Calculated properties

Task: estimate the GFN1-xTB (tight binding) result for indium mononitride in #194.
Answer: structural energy difference relative to the R3m form 368.2 meV/atom